DFT results

GGA-PBEsol gives NbFeSr<sub>2</sub>O<sub>6</sub> [P4/mmm, #123] (in the unit cell of Ba<sub>2</sub>FeNbO<sub>6</sub>) a computed VBM–CBM gap of 0.0 eV. Measurements on unstrained NbFeSr2O6 (cubic double perovskite, Fm-3m) find a band gap of 2.06 eV.
MACE-MPA-0 (machine-learned potential) gives Ni<sub>3</sub>Co<sub>3</sub>FeMn [P4mm, #99] a modulus of rigidity (Hill average) of 83.89 GPa, an aggregate Young's modulus Y (VRH) of 215.6 GPa, an elastic stiffness constant C<sub>11</sub> of 224.9 GPa, an elastic stiffness constant C<sub>12</sub> of 126.1 GPa, an elastic stiffness constant C<sub>13</sub> of 139.5 GPa and an elastic stiffness constant C<sub>33</sub> of 249.2 GPa.
MS2 predicts that a 2D sheet of MoSe<sub>2</sub> has an ionization potential of 5.5 eV.
DFT-LDA gives ZrGeTe<sub>4</sub> [Cmc2<sub>1</sub>, #36] (sheared by +2.25% between the [100] and [001] axes) a strain energy of 0.935 meV per atom and a σ<sub>shear</sub> of 0.469 GPa.
GGA-PBE gives Ni<sub>4</sub>Mn<sub>4</sub>NbAs<sub>4</sub> [I4/m, #87] a lattice constant a of 10.04 angstrom and a unit-cell edge length c of 3.557 angstrom.
DFT-LDA predicts that MgZn3O4 [P3m1] has an atomic volume of 12 Å³/atom.
GGA-PBE gives antiperovskite InSc<sub>3</sub>C a formation enthalpy of -0.7 eV per atom.
r²SCAN gives InAl2GaAs3Sb [P1] an effective mass of electrons of 0.08 m0.
SevenNet-0 (machine-learned potential) gives LuCsC<sub>2</sub>O<sub>6</sub> [C2/c, #15] (remark: without LO-TO splitting) a maximum zone-center phonon frequency (no LO-TO splitting) of 1510 1/cm.
GGA-PBE gives ScAlP2 [P3m1] a compression modulus of 69 GPa.
TPSS gives CoFeMn<sub>2</sub> [P4/mmm, #123] a magnetization M of 1.8 μB/atom.
r²SCAN predicts that HfSnSiO<sub>6</sub> [P2, #3] (+2% axial strain along [010] at fixed cross-section) (remark: doubtful: it includes the strain energy of another functional's geometry) has a strain energy of 3.069 meV per atom.
PET-OMat-S (machine-learned potential) predicts that Re2Mo2S3Te5 [Pm] (remark: doubtful: it includes the strain energy of another functional's geometry) has a formation enthalpy of -0.3 eV per atom.
r²SCAN gives Sc<sub>2</sub>LaS<sub>4</sub>Br [P4/mmm, #123] a hole effective mass m<sub>h</sub>* harmonically averaged over directions of 0.624 m0, a modulus of rigidity (Hill average) of 16.81 GPa, an aggregate Young's modulus Y (VRH) of 45.91 GPa, an elastic stiffness constant C<sub>11</sub> of 92.88 GPa and an elastic stiffness constant C<sub>12</sub> of 60.29 GPa.
HSEsol predicts that triclinic SbAsV2O8 [P1, #1] has a computed VBM–CBM gap of 2.2 eV.
r2SCAN+rVV10 gives CuO [P4/nmm, #129] a density of electronic states g(E) within roughly 0.4 eV on either side of the Fermi level of 0.460 states/eV per atom.
GGA-PBEsol gives BiHg<sub>2</sub>I [P3m1, #156] a ρ<sub>calc</sub> of 9.080 g/cm3, a nearest-neighbor distance averaged over all atoms of 2.937 angstrom, a lattice constant a of 4.393 angstrom, a unit-cell edge length c of 8.066 angstrom and a ⟨d<sub>NN</sub>⟩ (Bi site, 6-fold coordination) of 3.006 angstrom.
r²SCAN predicts that Sn<sub>3</sub>SiGe<sub>4</sub> [P3m1, #156] (remark: doubtful: it includes the strain energy of another functional's geometry) has a formation enthalpy of 0.1 eV per atom.
MACE-MPA-0+D3(BJ) (machine-learned potential) predicts that Ga<sub>4</sub>ZnCdO<sub>8</sub> [F-43m, #216] (ε_[110] = +1.2%, uniaxial) has a strain energy of 0.824 meV per atom and an applied uniaxial stress (σ > 0 for tension) of 1.971 GPa.
GGA-PBEsol predicts that CaSO<sub>4</sub> [Pmn2<sub>1</sub>, #31] has a computed VBM–CBM gap of 5.9 eV.
MACE-MPA-0 (machine-learned potential) predicts that HfZrPb<sub>2</sub>O<sub>6</sub> [P4/mmm, #123] has an atomic volume of 15 Å³/atom.
PBE+D3(BJ) predicts that PtTiTe<sub>4</sub> [P2/m, #10] has a ρ<sub>calc</sub> of 8.192 g/cm3, a nearest-neighbor distance averaged over all atoms of 2.723 angstrom, a lattice constant a of 5.813 angstrom, a b-axis length of 3.915 angstrom, a unit-cell edge length c of 6.711 angstrom and a β (conventional cell) of 90.47 °.
rev-vdW-DF2 predicts that WGeSiO<sub>6</sub> [P2, #3] (biaxially strained by +1.6% in the (010) plane) has a computed minimum direct band gap of 2.829 eV.
GGA-PBE predicts that Ag<sub>2</sub>ScAu [Fm-3m, #225] (in the unit cell of AuScZn<sub>2</sub>) has a computed VBM–CBM gap of 0.0 eV.